Relaxed structures from a DFT study of interstitial O near the interface of amorphous Al2O3 on amorphous In3GaZn2O8

They can include metastable forms and reference structures, such as a clean host or a free molecule. Learned potentials proposed many of the starting structures, and made any amorphous part.

A periodic cell (Al52Ga10In30O159Zn20, charge -1, net moment 1 μB), relaxed in HSE06:
271
Lattice="11 0 0 0 11 0 0 0 26.1985" pbc="T T T"
O 7.543 9.472 0.237
O 0.334 10.067 0.212
In 8.229 3.542 0.405
In 2.569 3.761 0.648
O 5.523 7.192 0.592
Zn 6.944 0.237 0.801
Zn 3.584 0.353 0.767
O 9.239 5.183 1.026
Ga 5.729 5.307 1.038
O 5.976 3.195 1.125
In 3.462 7.474 1.104
O 1.31 7.714 1.139
In 9.384 9.098 1.084
O 3.856 5.234 1.399
In 0.102 6.01 1.444
Zn 0.05 2.442 1.637
O 9.177 2.281 1.713
O 3.248 9.684 1.738
O 3.262 2.058 1.894
Zn 1.312 9.71 1.982
O 1.034 4.012 2.294
O 5.85 0.137 2.403
O 9.479 7.497 2.397
O 0.851 0.811 2.593
O 8.852 10.52 2.567
O 6.527 5.679 2.724
Zn 8.462 5.757 2.729
In 5.331 2.126 2.764
O 3.926 7.26 3.155
Zn 4.086 5.168 3.413
Ga 10.312 0.091 3.523
Ga 2.327 1.591 3.485
Zn 8.858 2.725 3.548
O 0.565 6.531 3.632
In 4.244 9.491 3.566
O 0.224 9.444 3.66
O 7.139 1.978 3.939
O 9.426 4.512 4.029
O 4.707 3.508 4.144
Ga 10.172 7.738 4.143
O 3.57 0.435 4.242
O 6.109 8.963 4.185
In 7.232 10.729 4.156
Zn 2.319 7.129 4.314
In 0.62 4.487 4.365
In 6.37 6.918 4.548
O 10.009 1.489 4.623
O 2.654 5.29 4.841
O 1.733 2.62 4.898
O 8.474 7.165 4.942
O 2.926 8.776 5.161
Zn 1.126 9.432 5.458
In 6.272 2.91 5.607
O 6.788 5.015 5.649
O 8.769 10.196 5.587
O 10.74 8.09 5.943
O 6.317 0.534 5.993
Zn 4.302 0.565 6.03
In 8.899 5.001 6.052
In 3.057 3.949 6.279
O 0.054 4.937 6.338
O 5.154 6.994 6.263
In 9.112 1.074 6.489
Zn 1.113 1.633 6.534
O 4.471 2.45 6.607
O 8.078 2.977 6.737
In 8.767 8.431 6.825
O 1.101 10.713 6.853
In 3.889 8.343 7.08
Zn 5.829 5.511 7.313
Zn 0.219 6.61 7.327
O 10.552 2.054 7.527
O 9.112 6.437 7.596
O 4.28 10.361 7.586
O 1.828 7.957 7.692
O 2.077 2.856 7.778
O 7.118 8.787 8.048
In 6.391 10.782 8.019
O 4.092 4.768 8.056
Ga 0.88 9.539 8.231
O 8.308 0.605 8.384
In 3.971 2.514 8.697
O 10.104 9.294 8.802
O 5.922 1.727 8.93
In 7.757 2.79 8.86
O 6.752 4.775 8.888
In 0.316 3.075 9.114
O 4.275 8.078 9.197
Zn 8.512 5.618 9.254
O 0.368 6.831 9.475
Zn 2.277 7.48 9.635
O 9.391 3.878 9.74
O 3.203 1.05 9.95
O 1.733 9.666 9.871
In 3.88 10.093 9.865
In 4.659 5.217 10.022
In 6.54 8.181 10.008
In 9.295 0.042 10.114
O 5.989 10.221 10.218
Ga 10.147 8.013 10.293
O 10.81 1.388 10.401
O 1.73 3.789 10.439
O 8.429 7.226 10.403
Zn 1.459 0.471 10.682
O 4.536 3.258 10.681
Zn 5.961 1.593 10.912
O 7.974 1.641 10.888
O 5.815 6.504 11.04
O 2.992 6.38 11.055
O 9.895 9.508 11.507
Ga 2.93 2.825 11.568
O 10.739 6.709 11.649
In 9.309 2.844 11.887
In 1.34 5.307 11.945
O 3.699 9.52 12.021
Zn 8.71 6.262 12.184
O 2.098 1.349 12.315
In 4.434 7.456 12.26
O 10.885 3.867 12.599
O 6.22 8.546 12.645
O 5.356 1.212 12.689
O 8.146 4.519 12.703
Zn 5.518 10.32 12.735
O 2.916 4.151 12.85
Ga 9.997 8.982 13.293
O 10.069 1.333 13.362
O 8.775 7.611 13.581
Ga 0.886 1.43 13.651
In 2.495 9.41 13.686
O 0.663 8.373 13.847
O 3.447 7.496 14.023
Ga 5.936 1.991 14.213
O 5.697 3.844 14.223
O 0.907 5.607 14.16
Al 0.003 4.147 14.315
Al 7.493 4.176 14.291
Zn 3.868 4.451 14.388
O 7.737 2.391 14.494
In 7.122 8.476 14.523
O 1.417 10.935 14.583
O 6.374 10.43 14.664
O 1.002 2.813 14.842
O 9.472 9.931 14.834
Al 0.767 7.064 15.032
In 9.193 1.054 15.252
O 9.562 4.387 15.341
O 7.337 5.622 15.407
O 3.116 9.352 15.754
O 5.287 1.545 15.941
O 4.084 5.739 15.914
O 10.236 7.22 15.947
Al 3.678 7.604 15.863
O 5.66 7.643 15.929
Al 8.99 5.959 16.068
Al 6.182 0.029 16.284
O 3.058 3.505 16.321
O 1.973 6.875 16.272
Al 9.786 8.944 16.295
Al 1.865 10.492 16.277
Al 5.796 5.827 16.411
Al 1.282 2.606 16.608
O 8.098 8.439 16.6
Al 2.419 5.171 16.715
O 7.853 0.381 16.799
O 10.434 2.017 16.766
O 2.124 1.098 16.903
O 0.318 9.701 16.937
Al 4.576 2.835 16.975
O 0.706 4.316 17.062
O 5.753 4.161 17.245
Al 9.798 3.61 17.294
O 5.526 9.825 17.39
Al 6.564 8.259 17.476
O 8.907 5.193 17.669
O 8.062 2.891 17.797
O 3.899 7.726 17.88
O 6.627 6.403 17.971
Al 7.275 4.44 18.14
O 2.617 10.227 18.247
Al 7.931 1.24 18.335
Al 4.115 9.384 18.337
O 4.231 2.01 18.471
O 2.575 5.296 18.471
Al 2.568 1.106 18.725
Al 0.85 9.617 18.672
O 1.461 2.571 18.761
Al 2.715 6.963 18.945
O 10.232 3.509 19.141
Al 1.099 4.38 19.058
O 6.488 0.623 19.169
O 1.335 8.002 19.169
O 6.825 8.551 19.239
O 10.164 9.109 19.278
O 9.333 0.896 19.361
O 0.056 5.777 19.45
O 0.8 0.22 19.534
Al 10.892 1.863 19.477
Al 7.206 6.822 19.695
O 7.475 4.747 19.889
Al 9.437 5.055 19.887
Al 10.66 7.454 19.906
Al 5.087 1.555 19.982
O 8.919 6.824 20.022
O 4.535 9.38 20.137
Al 6.376 10.01 20.278
Al 9.475 10.371 20.255
O 3.347 0.899 20.417
O 3.424 6.804 20.555
O 1.825 4.326 20.896
O 5.923 6.417 20.875
O 5.901 2.853 20.983
O 7.966 10.227 21.059
O 0.444 1.922 21.231
Al 6.128 4.659 21.321
Al 4.816 7.79 21.299
Al 0.948 0.213 21.434
O 5.566 0.385 21.384
O 2.062 9.843 21.541
Al 3.784 10.493 21.479
O 9.818 4.662 21.596
Al 2.924 5.514 21.634
O 0.128 7.46 21.622
O 10.405 10.435 21.726
O 6.156 8.813 21.964
Al 1.341 3.117 22.076
O 4.341 4.594 22.209
Al 6.501 1.698 22.313
Al 1.677 8.175 22.384
Al 0.078 5.777 22.491
O 3.602 8.298 22.581
Al 7.535 9.608 22.649
O 8.156 2.32 22.695
O 7.161 4.874 22.835
O 1.857 6.318 22.788
O 2.728 2.437 23.008
Al 8.813 4.141 22.964
O 0.593 4.057 23.323
O 3.955 10.939 23.283
O 0.987 0.438 23.417
Al 10.436 10.03 23.421
Al 4.12 3.41 23.508
O 8.958 8.934 23.46
O 6.997 0.105 23.553
O 5.56 2.394 23.688
O 9.771 5.912 23.729
Al 2.617 0.873 23.863
O 0.721 8.828 23.857
O 4.975 6.461 24.069
Al 6.518 5.784 24.231
Al 4.104 7.922 24.212
Al 8.549 1.56 24.267
Al 5.384 10.822 24.333
Al 9.213 7.407 24.396
O 9.814 0.346 24.562
O 9.322 3.382 24.601
O 7.516 7.144 24.82
O 5.344 9.12 24.804
Al 0.058 3.834 24.966
O 3.986 3.397 25.29
O 2.78 8.052 25.348
Al 0.509 0.603 25.366
O 2.323 0.614 25.537
O 7.443 1.805 25.644
Al 5.656 2.579 25.588
O 6.576 4.653 25.589
Al 0.978 8.415 25.623
O 5.162 0.767 25.821
O 10.22 7.794 25.778
Al 6.506 8.229 25.807
O 0.426 2.32 25.865
O 1 4.929 25.975

A periodic cell (Al52Ga10In30O158Zn20), relaxed in r2SCAN:
270
Lattice="11 0 0 0 11 0 0 0 26.1985" pbc="T T T"
O 7.547 9.468 0.236
O 0.328 10.058 0.206
In 8.24 3.507 0.396
In 2.556 3.741 0.644
O 5.547 7.16 0.626
Zn 6.945 0.227 0.815
Zn 3.594 0.327 0.764
O 9.223 5.171 1.009
Ga 5.733 5.266 1.048
O 5.972 3.177 1.149
In 3.47 7.45 1.102
In 9.401 9.104 1.072
O 1.32 7.727 1.153
O 3.855 5.214 1.414
In 0.085 6.027 1.405
Zn 0.049 2.407 1.622
O 9.181 2.223 1.703
O 3.271 9.669 1.734
O 3.287 2.024 1.901
Zn 1.337 9.709 1.956
O 1.042 3.962 2.262
O 5.852 0.09 2.425
O 9.453 7.482 2.389
O 0.866 0.781 2.566
O 8.85 10.51 2.57
Zn 8.456 5.724 2.714
In 5.322 2.098 2.783
O 6.522 5.628 2.755
O 3.942 7.263 3.165
Zn 4.135 5.189 3.419
Ga 10.322 0.086 3.509
Ga 2.343 1.537 3.467
Zn 8.868 2.718 3.526
O 0.577 6.501 3.593
O 0.242 9.434 3.622
In 4.29 9.46 3.56
O 7.155 1.96 3.919
O 9.442 4.495 4.004
Ga 10.201 7.724 4.101
O 4.703 3.512 4.188
O 6.15 8.934 4.232
In 7.273 10.701 4.153
O 3.58 0.388 4.264
In 0.651 4.433 4.303
Zn 2.314 7.12 4.286
O 10.033 1.496 4.602
In 6.421 6.895 4.572
O 2.66 5.284 4.814
O 1.771 2.573 4.881
O 8.548 7.13 4.984
O 2.933 8.734 5.202
Zn 1.167 9.499 5.377
In 6.303 2.888 5.595
O 8.861 10.171 5.574
O 6.85 5.002 5.668
O 10.863 8.082 5.871
Zn 4.335 0.497 6.042
O 6.376 0.511 5.997
In 8.965 4.985 6.045
In 3.128 3.88 6.187
O 5.115 6.907 6.236
O 0.124 4.854 6.293
In 9.156 1.041 6.487
Zn 1.158 1.59 6.51
O 4.516 2.375 6.609
O 8.109 2.952 6.718
In 8.913 8.415 6.837
O 1.151 10.667 6.869
Zn 0.393 6.571 7.061
In 3.872 8.259 7.097
Zn 5.833 5.47 7.289
O 10.585 2.112 7.429
O 9.345 6.419 7.616
O 4.32 10.294 7.596
O 2.117 2.824 7.741
O 1.79 7.752 7.858
O 7.141 8.736 7.888
In 6.452 10.762 8.007
O 4.144 4.702 8.052
Ga 0.923 9.46 8.217
O 8.37 0.59 8.437
In 3.985 2.516 8.691
O 10.182 9.072 8.716
In 7.742 2.803 8.796
O 5.937 1.707 8.941
O 6.799 4.825 8.89
In 0.37 3.049 9.06
Zn 8.567 5.687 9.215
O 4.361 8.002 9.19
O 9.419 3.945 9.644
Zn 2.217 7.501 9.82
In 6.53 8.114 9.779
O 1.822 9.617 9.842
In 3.971 10.07 9.865
O 3.283 1.027 9.961
In 4.729 5.233 10.01
O 10.911 1.346 10.249
O 6.107 10.147 10.196
In 9.233 0.213 10.293
O 1.758 3.816 10.407
O 8.461 7.255 10.393
Ga 10.12 8.106 10.354
Zn 1.516 0.436 10.616
O 0.458 6.899 10.623
O 4.551 3.273 10.725
Zn 5.896 1.674 10.923
O 7.929 1.847 10.895
O 3.142 6.322 11.059
O 5.966 6.506 11.067
O 9.86 9.599 11.456
Ga 2.915 2.839 11.584
In 9.023 3.379 11.691
In 1.339 5.342 11.867
O 3.83 9.5 12.008
O 2.081 1.336 12.267
Zn 7.814 6.762 12.252
In 4.501 7.425 12.299
O 10.794 3.761 12.5
O 5.431 1.147 12.682
O 7.96 4.849 12.702
O 6.301 8.397 12.807
Zn 5.637 10.243 12.755
O 2.837 4.135 12.899
O 10.152 0.61 13.353
Ga 10.027 9.441 13.365
O 8.864 7.874 13.475
Ga 0.842 1.331 13.587
In 2.564 9.452 13.672
O 0.643 8.535 13.778
O 0.703 5.708 13.911
O 3.404 7.488 13.996
Ga 6.014 1.988 14.184
O 5.749 3.836 14.234
Al 10.898 4.188 14.196
O 7.854 2.419 14.337
Al 7.565 4.255 14.329
Zn 3.913 4.44 14.364
O 1.595 0.005 14.615
O 0.813 2.782 14.73
In 7.281 8.55 14.678
O 6.397 10.459 14.674
Al 0.707 7.137 14.883
O 9.354 9.889 15.087
O 9.434 4.47 15.169
In 9.178 1.013 15.266
O 7.3 5.706 15.417
Al 3.66 7.593 15.844
O 3.158 9.341 15.768
O 5.285 1.569 15.903
O 4.073 5.739 15.897
O 10.248 7.22 15.921
O 5.648 7.67 15.97
Al 8.964 6.006 16.075
O 1.92 6.833 16.12
O 3.003 3.499 16.236
Al 6.137 0.045 16.3
Al 1.924 10.498 16.309
Al 5.773 5.851 16.423
Al 1.215 2.602 16.49
Al 9.819 8.89 16.47
O 10.383 2.023 16.741
Al 2.366 5.171 16.669
O 8.131 8.302 16.747
O 7.797 0.404 16.819
O 2.069 1.135 16.922
Al 4.54 2.849 16.934
O 0.645 4.288 16.994
O 0.379 9.686 16.954
O 5.729 4.162 17.222
Al 9.766 3.584 17.366
O 5.519 9.828 17.416
Al 6.532 8.237 17.527
O 8.888 5.174 17.634
O 8.029 2.892 17.822
O 3.849 7.718 17.875
O 6.581 6.373 18.021
Al 7.237 4.451 18.15
O 2.624 10.259 18.241
Al 4.099 9.374 18.347
Al 7.899 1.239 18.36
O 4.213 2.031 18.446
O 2.53 5.295 18.426
Al 2.55 1.147 18.73
Al 0.873 9.625 18.691
O 1.435 2.584 18.828
Al 2.704 6.943 18.963
Al 1.097 4.37 19.088
O 6.46 0.617 19.188
O 10.2 3.497 19.169
O 1.334 8.001 19.187
O 10.144 9.097 19.229
O 6.798 8.539 19.279
O 9.317 0.887 19.37
O 0.037 5.765 19.436
Al 10.877 1.857 19.525
O 0.787 0.213 19.561
Al 7.196 6.812 19.729
O 7.476 4.743 19.904
Al 9.421 5.047 19.924
Al 10.654 7.445 19.908
Al 5.065 1.565 19.973
O 8.912 6.822 20.043
O 4.514 9.372 20.15
Al 6.358 10.01 20.301
Al 9.463 10.349 20.25
O 3.342 0.912 20.414
O 3.421 6.777 20.559
O 1.819 4.326 20.906
O 5.916 6.41 20.909
O 5.888 2.853 20.976
O 7.958 10.212 21.071
O 0.41 1.909 21.275
Al 6.115 4.651 21.336
Al 4.805 7.785 21.309
O 5.55 0.382 21.398
Al 0.931 0.199 21.464
O 2.062 9.838 21.547
Al 3.776 10.504 21.484
O 9.818 4.646 21.617
O 0.128 7.444 21.623
Al 2.922 5.505 21.661
O 10.397 10.39 21.726
O 6.138 8.81 21.99
Al 1.344 3.102 22.087
O 4.338 4.581 22.222
Al 6.484 1.696 22.304
Al 1.677 8.164 22.393
Al 0.082 5.762 22.518
O 3.594 8.271 22.591
O 8.147 2.288 22.685
Al 7.536 9.582 22.663
O 7.16 4.85 22.841
O 1.856 6.311 22.812
O 2.733 2.41 23.006
Al 8.8 4.092 22.966
O 0.61 4.049 23.332
O 3.955 10.913 23.3
O 0.984 0.417 23.43
Al 10.425 9.997 23.429
Al 4.112 3.395 23.519
O 8.954 8.897 23.477
O 7.013 0.087 23.576
O 5.56 2.384 23.692
O 9.788 5.883 23.764
Al 2.62 0.854 23.879
O 0.719 8.809 23.862
O 4.967 6.427 24.095
Al 6.517 5.754 24.242
Al 4.108 7.898 24.218
Al 8.506 1.488 24.256
Al 9.212 7.372 24.421
Al 5.387 10.792 24.351
O 9.803 0.314 24.567
O 9.314 3.353 24.597
O 7.517 7.108 24.847
O 5.348 9.09 24.823
Al 0.041 3.843 24.964
O 3.978 3.377 25.301
O 2.782 8.038 25.349
Al 0.5 0.599 25.362
O 2.318 0.604 25.555
Al 5.656 2.571 25.597
O 6.564 4.601 25.583
Al 0.989 8.4 25.623
O 7.433 1.774 25.655
O 5.161 0.752 25.832
O 10.236 7.753 25.799
Al 6.514 8.206 25.831
O 0.433 2.323 25.858
O 0.993 4.948 25.963
